Calculated properties

hydroxylated monoclinic ZrO2 (-111) facet with 4.5 μ-OH groups per nm², surface Zr atom (bonded to 7 O, and to O of the adsorbate; 1.2 Å below the adsorbate-free surface's top heavy atom) beside intact adsorbed dicobalt hexacarbonyl tert-butylacetylene, 0.75 nm⁻² coverage
functional: r2SCAN on r2SCAN+rVV10 geometries
remark: at best metastable, as a reacted form is lower; less sure, as electrons probably drifted into a level that the hole pulls down
Bader charge of Zr (with the core hole, counting its charge): 2.73 e